According to LDA, ClI₄K₅ in #71 has a calculated band-gap energy of 3.53 eV.

At the HSE06+D3(BJ) level, PtSe₂Te₂Zr in #8 shows a calculated band-gap energy of 0.00 eV.